1. orthorhombic ordered Cd₀.₅Hg₀.₅O in Pmmn, #59: HSE06+D3(BJ) calculated band gap 0.00 eV
2. orthorhombic TaBi₃O₇ in C222₁, #20, tantalum-site tungsten, 1-in-4 replacement: r2SCAN meta-GGA substitution energy 3.53 eV